compound	symmetry	theory	remark	magnetic moment [Bohr magnetons per atom]
Mn10Ge3Si3	P-62m	DFT (r2SCAN)	-	1.8
Pd7Ca3As4	No. 12	DFT (r2SCAN)	-	0.0
Na3MoO4	Pmn21	r²SCAN+U+rVV10	-	0.0
WN2	No. 181	DFT (r2SCAN)	-	0.0
HgNi2Tm6	No. 71	DFT (r2SCAN)	4f moments left out	0.0
NiO	No. 225	r²SCAN+U+rVV10	-	0.0
wurtzite ZnTe	P63mc	r²SCAN+rVV10	-	0.0
Cs2GeBr6	Fm-3m	r²SCAN+rVV10	-	0.0
Ta5TiC6	No. 12	DFT (r2SCAN)	-	0.0
Ga3Cu2Dy3	No. 63	DFT (r2SCAN)	4f moments left out	0.0
Al7YN8	No. 8	DFT (r2SCAN)	-	0.0
ZnBa2O3	No. 15	DFT (r2SCAN)	-	0.0